First-principles data

Co₄Mn₁₁O₂₄ in Cm, #8 (transition: Curie) was studied in r2SCAN+U fit to orders, Monte Carlo, where its Curie temperature by the fit to orders equals 209 K.

Within r2SCAN+U+rVV10, NaNiWCl₆ in P222₁, #17 is found to have a largest atomic moment of 1.81 μB and a magnetisation of 0.00 T.